Calculated properties

| crystal | space group | case | functional | remark | result |
|---|---|---|---|---|---|
| intermetallic Ba5Mg4In4(101) surface | C2/m | 9.4 Å thick layer | GGA-PBEsol | doubtful: the cells may differ in a second way, such as a distortion that only some of them made, so their differences needn't come from the stated change | density of electronic states g(E) within roughly 0.2 eV on either side of the Fermi level 0.665 states/eV per atom |
| intermetallic Sc4Ru3Co(100) surface | I4/mmm | 6.7 Å thick layer | GGA-PBEsol | - | density of electronic states g(E) within roughly 0.2 eV on either side of the Fermi level 1.173 states/eV per atom; degree of spin polarisation around E_F -19.12 %; maximum site-projected spin moment 0.700 μB |
| scandium zinc nitride (Sc2ZnN) | Cmcm | (001) face, 8.8 Å thick layer | optB88-vdW | - | density of electronic states g(E) within roughly 0.2 eV on either side of the Fermi level 0.737 states/eV per atom |
| intermetallic Rh2Co5(11-20) surface | R-3m | 3.8 Å thick layer | r²SCAN | - | density of electronic states g(E) within roughly 0.2 eV on either side of the Fermi level 0.899 states/eV per atom; degree of spin polarisation around E_F -61.27 %; maximum site-projected spin moment 2.186 μB |
| Ir8Pd | I4/mmm | - | BEEF-vdW | - | density of electronic states g(E) within roughly 0.2 eV on either side of the Fermi level 1.091 states/eV per atom |
| hafnium titanium carbide (HfTi2C3) | I4/mmm | - | r²SCAN | - | density of electronic states g(E) within roughly 0.2 eV on either side of the Fermi level 0.124 states/eV per atom |
| Hf5Se6Te4 | Cm | atomically thin sheet, 1-layer-thick film | rVV10 | - | density of electronic states g(E) within roughly 0.2 eV on either side of the Fermi level 0.170 states/eV per atom |
| intermetallic ScTiIr(100) surface | Pnma | 9.7 Å thick layer | DFT-LDA | - | density of electronic states g(E) within roughly 0.2 eV on either side of the Fermi level 1.164 states/eV per atom |
| Ti2Ni2GeSi(010) surface | Pmc2_1 | 21.1 Å thick layer | r2SCAN+rVV10 | - | density of electronic states g(E) within roughly 0.2 eV on either side of the Fermi level 0.485 states/eV per atom |
| intermetallic TiTaW2(010) surface | Imm2 | 9.0 Å thick layer | vdW-DF2 | - | density of electronic states g(E) within roughly 0.2 eV on either side of the Fermi level 1.141 states/eV per atom |
| intermetallic HfCo6Zn5 | - | (010) thin film, roughly 12 Å in thickness, a {110} face of the cubic parent, outermost zinc substituted with lithium | N12 | - | density of electronic states g(E) within roughly 0.2 eV on either side of the Fermi level 0.920 states/eV per atom; degree of spin polarisation around E_F -38.08 %; maximum site-projected spin moment 1.121 μB |
| yttrium selenide (Y3Se2) | R-3c | (10-11) face, 14.2 Å thick layer | GGA-PBEsol | - | density of electronic states g(E) within roughly 0.2 eV on either side of the Fermi level 0.784 states/eV per atom |
| intermetallic BaCaPt(100) surface | P4/nmm | 11.8 Å thick layer | r²SCAN | - | density of electronic states g(E) within roughly 0.2 eV on either side of the Fermi level 0.543 states/eV per atom |
| scandium niobium silicide (ScNbSi) | I4/mmm | (100) face, 7.7 Å thick layer | r²SCAN | - | density of electronic states g(E) within roughly 0.2 eV on either side of the Fermi level 1.036 states/eV per atom |
| intermetallic LaZr8(001) surface | I4/mmm | 6.8 Å thick layer | r²SCAN | - | density of electronic states g(E) within roughly 0.2 eV on either side of the Fermi level 1.716 states/eV per atom |
| yttrium manganese silicide (YMn2Si2) | I4/mmm | (100) face, 3.8 Å thick layer | vdW-DF-C09 | - | density of electronic states g(E) within roughly 0.2 eV on either side of the Fermi level 0.841 states/eV per atom; maximum site-projected spin moment 2.743 μB |
| intermetallic Mg5Bi | - | (10-10) thin film, thickness ≈ 8 Å, indexed as {11-20} in the underlying hexagonal cell, Cd substituted for the outermost Mg | DFT-LDA | - | density of electronic states g(E) within roughly 0.2 eV on either side of the Fermi level 0.377 states/eV per atom |
| intermetallic Pd2AuZn | - | (110) thin film, roughly 9 Å in thickness, outermost Au sites occupied by Ag | HSE | - | density of electronic states g(E) within roughly 0.2 eV on either side of the Fermi level 0.191 states/eV per atom |
| V3Mo | Immm | (100) surface, 9.0 Å film | GGA-PBEsol | - | density of electronic states g(E) within roughly 0.2 eV on either side of the Fermi level 1.465 states/eV per atom |
| intermetallic UPtIn | P-62m | - | GGA-PBEsol | - | density of electronic states g(E) within roughly 0.2 eV on either side of the Fermi level 2.136 states/eV per atom; degree of spin polarisation around E_F 80.53 %; maximum site-projected spin moment 1.929 μB |
| Pd2AuSn4 | R-3m | (10-11) surface, 11.2 Å film | r2SCAN+rVV10 | - | density of electronic states g(E) within roughly 0.2 eV on either side of the Fermi level 0.305 states/eV per atom |
| Cr2SbTe6 | P-31m | (11-20) surface, 3.5 Å film | GGA-PBEsol | not the ground state | density of electronic states g(E) within roughly 0.2 eV on either side of the Fermi level 0.388 states/eV per atom; maximum site-projected spin moment 3.446 μB |
| intermetallic Mg3Y3Pd2Au(10-10) surface | P-62m | 19.3 Å thick layer | r²SCAN | - | density of electronic states g(E) within roughly 0.2 eV on either side of the Fermi level 0.782 states/eV per atom |
| silver silicide (Ag4Si) | P-42_1c | (001) face, 8.6 Å thick layer | v2-sregTM | - | density of electronic states g(E) within roughly 0.2 eV on either side of the Fermi level 0.348 states/eV per atom |